DFT results

| Compound | Symmetry | Case | Functional | Remark | Result |
|---|---|---|---|---|---|
| trigonal tantalum hemicarbide | #164 | Ni_C defect, chemical potentials bounded by the elemental phases or spontaneous vacancy formation, competing compounds not considered | optB86b-vdW on r2SCAN geometries | not checked against measurements | dissolution energy of Ni from bulk Ni (Ta-rich) 3.22 eV; dissolution energy of Ni from bulk Ni (C-rich) 5.21 eV |
| gas-phase dissociative electron attachment e⁻ + Si(vinyl)F2 → Si(vinyl)F + F⁻ | - | - | CCSD(T)//ωB97X-D3(BJ) | not checked against measurements | thermochemical reaction threshold ΔE(0 K) 1.68 eV |
| bare (110)-oriented Mo | - | band of the in-plane vibration of H bonded to three Mo (the lower in wavenumber of 2 such; one mode per cell) at the reacting site before the step Br* + H* → HBr (earlier: HBr dissociates at a bond to H), cell area 1.1 nm² | PBEsol | not checked against measurements | IR intensity per cell with the field normal to the surface 0.2 km/mol |
| Pt(111)/w-AlN(0001)/Pt(111) capacitor in short circuit | - | 12 cation planes thick, fcc Pt strained to fit the film, abrupt single-domain model, at the interface that the polarization points toward | r2SCAN+rVV10 | not checked against measurements; an electrode reconstructed | areal density of Al(film)–Pt(electrode) contacts 20.0 per nm²; minimum d(Al–Pt) across the interface (film Al, electrode Pt) 2.51 angstrom; mean interfacial bond length between film Al and electrode Pt 2.70 angstrom |
| elementary step CCHCHCHC* → CCHCHCC* + H* at the Al/Co-terminated (110) surface of CoAl | - | - | harmonic transition-state theory on RPBE//rev-vdW-DF2 | - | lg(k_fwd/s⁻¹) at 200 °C -7.3; lg(k_fwd/s⁻¹) at 300 °C -3.7; lg(k_fwd/s⁻¹) at 400 °C -1.2; log₁₀(k_−1/s⁻¹), reverse step, per site with θ = 1 for each reacting adsorbate, T = 300 °C -0.7 |
| F-atom loss on electron ionization of gaseous NbFCl (products: NbCl⁺ + F + 2 e⁻) | - | - | PBE0-D3(BJ)//ωB97X-D3(BJ) | not checked against measurements | thermochemical reaction threshold ΔE(0 K) 13.54 eV |
| reactant complex of the gas-phase reaction Mo(MeCp)(CO)(NO) + cyclo[NHSiH2NHSiH2] → MoH(cyclo[NSiH2NHSiH2])(MeCp)(CO)(NO) | - | singlet; second reactant: a molecular model of a silazane ring of two Si; surface modeled: silicon nitride | ωB97X-D3(BJ) | - | Hirshfeld charge of the first reactant fragment 0.15 e |
| baddeleyite-type hafnia | - | F_O–V_O, charge 0, spin 1/2, on the O site with 4 Hf at a mean 2.20 Å and the O site with 3 Hf at a mean 2.08 Å, about C1 symmetry, nucleus: Hf with 6 O at 2.03 to 2.28 Å, 3.28 Å from the atom with the most spin | HSE06 | hardly checked against measurements for such a metal; the orbital term is left out, and may be large; the isotropic part lacks core polarization | ¹⁷⁷Hf A-tensor eigenvalue of smallest magnitude 0.89 MHz; ¹⁷⁷Hf principal hyperfine coupling constant (middle by magnitude) -4.58 MHz; hafnium-177 hyperfine interaction tensor eigenvalue farthest from zero -10.2 MHz |
| non-crystalline In-Zn oxide of metal composition In:Zn = 1:3 | - | Zn atom (neighbours O at 1.94, 1.97, 1.98 and 2.11 Å; nearest metal Zn at 2.80 Å; 2.64 Å from the defect) at an O vacancy (charge +2; the missing O was bonded to 2 In and 2 Zn; nearest metals In at 2.1 Å, Zn at 2.6 Å, Zn at 2.6 Å, In at 2.7 Å and Zn at 3.2 Å) | HSE06 on r2SCAN geometries | such values missed their lab check; a learned potential made the glass; includes a lasting rearrangement of the glass; the sign means little, as η is near 1 | ⁶⁷Zn quadrupolar coupling constant C_Q -15.1 MHz; asymmetry η_Q of the quadrupole coupling tensor 0.98 |
| alpha-Al2O3 | R-3c | Sb on Al's site, charge -1, spin 1/2, about C3 symmetry, nucleus: Al with 6 O at 1.85 to 2.00 Å, 4.63 Å from the atom with the most spin, mean of 3 alike | PBEsol on HSE06 geometries | the isotropic part lacks core polarization | isotropic component of the aluminum-27 hyperfine interaction 8.49 MHz; b(²⁷Al) = (A_∥ − A_iso)/2 0.60 MHz |
| SiCl₄/α-MoO₃(010) adsorption system, bare surface | - | coverage 0.77 × 10¹⁴ cm⁻², molecular state | r2SCAN+rVV10 | - | deformation energy of the substrate 0.01 eV; E_def(adsorbate) 0.00 eV; interaction energy of the deformed adsorbate and surface -0.35 eV; ΔE_c,nl on adsorption (nonlocal dispersion term) -0.26 eV; change in vibrational zero-point energy (ZPE) due to adsorption 0.01 eV; highest harmonic wavenumber of the adsorbate 612 cm^-1 |
| methylated a-SiO₂ representing SiOCH, with surface densities of 2.8 nm⁻² for Si-CH₃ and 1.4 nm⁻² for OH | - | reaction O-H* + SiMe3(NEt2) → O-SiMe3* + HNEt2 (SiMe3(NEt2) = (diethylamino)trimethylsilane), 1.45 nm² supercell, gas pressure 10 Pa | transition-state theory on r2SCAN+rVV10 | this method missed its lab check on sticking probabilities; one patch of a glass that a learned potential made; the slab may have a lower form | log10 of the net turnover frequency in s⁻¹ at 150 °C, neglecting competing reactions -0.4; log10 of the net turnover frequency in s⁻¹ at 250 °C, neglecting competing reactions -0.9; log10 of the net turnover frequency in s⁻¹ at 350 °C, neglecting competing reactions -1.3; log10 of the net turnover frequency in s⁻¹ at 450 °C, neglecting competing reactions -1.5 |
| a-Al₂O₃-coated a-In₃GaZn₂O₈ | - | mean line of the regular Al atoms inside the amorphous Al2O3 in a stack | HSE06 ΔSCF | one small model of the interface | E_B(Al 2p) with respect to the VBM of a-In₃GaZn₂O₈, calibrated with a single experimental peak 72.19 eV |
| Ni-site Al at the commensurate NiAl(110)/3C-SiC(111) heterointerface, Si-terminated on the SiC side | - | antisite coverage of 1 per 1.16 nm², lattice matching 10:14 (surface cells), θ = 10.9°, ε(SiC) = 1.4%, -0.6% | r2SCAN | not checked against measurements; an idealized interface, with no sites tried inside the SiC | E_seg at the most stable segregation site, relative to a substitutional site in bulk NiAl (negative if bound) -0.66 eV |
| Si(100)-(2×1), with one H on each dimer atom | - | reaction Si-H* + Ge2H6 → Si-GeH3* + GeH4, 1.18 nm² cell | rev-vdW-DF2//r2SCAN+rVV10 | r2SCAN+rVV10 missed its lab check on barriers | ΔE‡ (from the adsorbed state) 2.19 eV; TS energy relative to separated reactants 1.84 eV |
| hexafluorobutadiene adsorbed on bare NiSi(010), in the setting Pnma, whose b is the shortest axis | - | coverage 0.89 per nm², intact | r2SCAN+rVV10 | the thin slab distorts; the surface is metastable, as it has a lower form; at best metastable, as a reacted form is lower in r2SCAN+rVV10 | closest bonding distance of adsorbate C to surface Si 1.97 angstrom; largest change in d(C–C) from the free to the adsorbed molecule 0.175 angstrom; largest Δr(C–F) upon adsorption 0.072 angstrom |
| cubic iridium | #225 | migration of a substitutional Si impurity atom into a neighboring V_Ir, d = 2.72 Å, Δ(x, y, z) = (0, 0.5, 0.5) in fractional coordinates | LAK + a wind-force scattering model | the same calculation in r2SCAN missed its lab check; its sign is often wrong in transition metals | wind effective charge–resistivity product K for current along the hop direction (negative if the atom is pushed with the electrons) 51 micro-ohm cm |
| surface reaction SiH₂OCH(CH₃)₂_ads → CH₃CH(CH₃)O_ads + SiH₂_ads on C54 TiSi₂(111), Si termination | - | - | harmonic transition-state theory on optB88-vdW//rev-vdW-DF2 | the same calculation in rev-vdW-DF2 missed its lab check on barriers | lg(k_fwd/s⁻¹) at 200 °C 9.6; lg(k_fwd/s⁻¹) at 300 °C 10.2; lg(k_fwd/s⁻¹) at 400 °C 10.7; log₁₀(k_−1/s⁻¹), reverse step, per site with θ = 1 for each reacting adsorbate, T = 300 °C 11.5 |
| the gas-phase dissociative ionization e⁻ + SbO(OH) → SbO⁺ + OH + 2 e⁻ | - | - | ωB97M-V//ωB97X-D3(BJ) | not checked against measurements | thermochemical reaction threshold ΔE(0 K) 11.79 eV |
| disordered RuO₂ layer on Ru(0001), with 3.8 OH per nm² (a model of ruthenium's native oxide) | - | reaction O-H* + Hf(NMe2)4 → O-Hf(NMe2)3* + HNMe2 (Hf(NMe2)4 = tetrakis(dimethylamido)hafnium) at a full inhibitor layer of acetic acid (bound by AcOH + OH* → C2H3O2* + H2O; 3.8 per nm²), less one molecule per cell,, 1.57 nm² supercell | optB88-vdW//r2SCAN+rVV10 | not checked against measurements; from a constrained structure, not a true saddle; its electronic state is in doubt; one patch of a glass that a learned potential made; other bonds change too; the reference layer relaxed to a lower form | TS energy relative to separated reactants -2.42 eV; E_TS(inhibited) − E_TS(uninhibited), each at its best site 0.80 eV |
| a shorted capacitor of wurtzite ZnO (0001) between Rh(111) electrodes | - | 8 cation planes thick, fcc Rh strained to fit the film, abrupt single-domain model | PBEsol with a finer k-mesh on r2SCAN+rVV10 geometries | the same calculation in HSE06 missed its lab check; carriers spilled into the film in r2SCAN+rVV10, so barriers and fields reflect a pinned band edge, not the interface | electron injection barrier at the electrode from which the polarization points away -0.57 eV; electron Schottky barrier height with polarization pointing toward the interface 0.06 eV; Φ_p (P pointing away from the interface) 1.28 eV; Φ_p (P pointing toward the interface) 0.64 eV |
| an interstitial O2 molecule in amorphous In-Ga-Zn oxide (In:Ga:Zn = 5:1:6) | - | at a site beside a void where it rests at charge 0 as a triplet O2 molecule, with O bonded to no metal, and O bonded to no metal, Fermi level at the conduction band minimum, against O2 gas | HSE06 | a learned potential made the glass; not checked against measurements, and a related check on crystals missed; without dispersion; one site in one model | defect formation energy E^f[X^q] for q = 0 0.79 eV; defect formation energy E^f[X^q] for q = -1 0.11 eV; defect formation energy E^f[X^q] for q = -2 0.39 eV |
| clean Si(001)-2×1, with its top layer of As | - | neutral As atom on Si's site, 2.36 nm² cell | r2SCAN+rVV10 | - | ⟨d(As–host)⟩ for As in atomic layer 2 2.53 angstrom; mean length of the As atom's bonds to the host (in the third atomic layer (between the dimer rows)) 2.48 Å; mean length of the As atom's bonds to the host (in the third atomic layer (under a dimer row)) 2.38 Å; mean length of the As atom's bonds to the host (in the fourth atomic layer (between the dimer rows)) 2.47 Å; mean length of the As atom's bonds to the host (in the fourth atomic layer (under a dimer row)) 2.40 Å; average bond length between an As atom in the sixth atomic layer and its host neighbors 2.43 angstrom |
| gas-phase reaction Si(CH3)2(N(CH3)2)2 + SiH(NH2)3 → SiH(CH3)2(N(CH3)2) + Si(NH2)3(N(CH3)2) | - | second reactant: a molecular model of a hydride on nitride; surface modeled: silicon nitride | ωB97X-D3(BJ) | - | molar reaction entropy Δ_rS at T = 298 K and p = 1 bar 4.9 J/(mol K); zero-point energy correction to the reaction enthalpy 1.3 kJ/mol |